DFT results

Al2AgTi (space group P4mm), neutral V_Al defect (next to 8 Al and 4 Ti), calculated in a cell of 32 atoms; r²SCAN; mean outward NN displacement Δr around the defect -0.049 Å; maximum atomic displacement in the host lattice 0.218 Å
NaMoO2 (space group P-1), neutral Na vacancy (site 1 of 2), 32-atom cell; r²SCAN; mean outward NN displacement Δr around the defect 0.042 Å; maximum atomic displacement in the host lattice 0.181 Å
Sc5TiRu6 (space group Cmmm), neutral Ru vacancy (next to 6 Ru, 7 Sc and 1 Ti), 36-atom cell; r²SCAN; mean outward NN displacement Δr around the defect 0.007 Å; maximum atomic displacement in the host lattice 0.137 Å
HfZrCSb (space group P63mc), neutral Sb-on-Hf antisite, 32-atom cell; r²SCAN; mean outward NN displacement Δr around the defect 0.134 Å; maximum atomic displacement in the host lattice 0.135 Å